Simulation summary

Compound & Symmetry & Theory & Voigt–Reuss–Hill shear modulus [GPa] & Aggregate Young's modulus Y (VRH) [GPa] & Poisson's ratio ν$_H$ in the Hill approximation & Longitudinal sound velocity v$_l$ (polycrystalline) [km s⁻¹] & Transverse elastic wave velocity in the polycrystal [km s⁻¹] & θ$_D$^el [K] \\
\hline
intermetallic Fe$_2$CoPt$_3$ & P2/m & EAM (force field) & 59.91 & 164.8 & 0.375 & 4.292 & 1.917 & 275.0 \\
PbTiAs$_2$O$_8$ & C2/m & MACE-MPA-0 (machine-learned potential) & 35.78 & 87.39 & 0.221 & 4.477 & 2.679 & 359.5 \\